Calculated properties

* ZnBeTe2 (I-42d): r2SCAN with the gap of HSE06, with independent particles k (film, λ = 633 nm) 0.00, thin-film refractive index (n) at λ = 633 nm 2.84
* AgBiHg2Ti4O12 (Immm, #71): r2SCAN+rVV10 with the gap of HSE06, with independent particles k (film, λ = 633 nm) 0.00, thin-film refractive index (n) at λ = 633 nm 2.78
* AgCdInSiP2S2 (P-421m): r2SCAN with the gap of HSE06, with independent particles k (film, λ = 633 nm) 0.00, thin-film refractive index (n) at λ = 633 nm 2.90
* MgGe2B12 (Pnma): r2SCAN+rVV10 with the gap of HSE06, with independent particles k (film, λ = 633 nm) 0.00, thin-film refractive index (n) at λ = 633 nm 2.93